Sn2Zr4CN in P-3m1, No. 164; HSE06 hybrid DFT; ΔEf: -1.06 eV per atom
InYNa2I6 in R3, No. 146; HSE06 hybrid DFT; ΔEf: -1.38 eV per atom
GaZnAuSe3 in Cm, No. 8; DFT (PBEsol); ΔEf: -0.40 eV per atom
AlP3 in R-3m, No. 166; DFT-LDA (remark: doubtful: it includes the strain energy of another functional's geometry); ΔEf: -0.27 eV per atom
Ti4InMgC2 in P-6m2; r2SCAN meta-GGA; ΔEf: -0.70 eV per atom
PtZrS3Te in P3m1, No. 156; r2SCAN+D3(BJ); ΔEf: -1.12 eV per atom
VAg2CdS4 in I-4, No. 82; DFT (PBEsol); ΔEf: -0.45 eV per atom
RhZr3 in Pm-3n, No. 223; r2SCAN meta-GGA; ΔEf: -0.33 eV per atom
TiCrRu6 in P4/mmm; DFT-LDA (remark: doubtful: it includes the strain energy of another functional's geometry); ΔEf: -0.04 eV per atom
Sn2MgCaO6 in Imm2, No. 44; DFT-LDA (remark: doubtful: it includes the strain energy of another functional's geometry); ΔEf: -2.45 eV per atom
ordered In0.25Ga0.75P0.75Sb0.25 in Pm, No. 6; optPBE-vdW; ΔEf: -0.24 eV per atom
Tl3La3S3TeSe2 in Cm, No. 8; HSE06 hybrid DFT; ΔEf: -1.60 eV per atom
RbKAu2Se2 in P-3m1; PET-OMat-S+D3(BJ) (machine-learned potential); ΔEf: -0.64 eV per atom
GeCl4 in I-42m; SevenNet-l3i5+D3(BJ) (machine-learned potential); ΔEf: -1.05 eV per atom
AgCu5Pt2La4 in Fmm2, No. 42; r2SCAN meta-GGA; ΔEf: -0.51 eV per atom
ZrVCSi in P-3m1; HSE06 hybrid DFT (remark: doubtful: it includes the strain energy of another functional's geometry); ΔEf: -0.68 eV per atom
Ba2SrRuS6 in I4/m; SevenNet-l3i5 (machine-learned potential); ΔEf: -1.18 eV per atom
ordered YSe0.75S0.25 in Pm-3m, No. 221; DFT-LDA; ΔEf: -2.02 eV per atom
RbSe in Immm, No. 71; BLYP; ΔEf: -1.12 eV per atom
TaHf3P in Pm-3m, No. 221; r2SCAN meta-GGA; ΔEf: -0.06 eV per atom
chalcopyrite magnesium silicon arsenide; DFT (PBEsol); ΔEf: -0.29 eV per atom
ordered Rb0.5Cs0.25K0.25AgS in C2/m, No. 12; HSE06 hybrid DFT; ΔEf: -0.73 eV per atom
Cu2Pt2Ba in I4/mmm, No. 139; optPBE-vdW; ΔEf: -0.38 eV per atom
GaCu2La in R-3m, No. 166; TPSS (remark: doubtful: it includes the strain energy of another functional's geometry); ΔEf: -0.31 eV per atom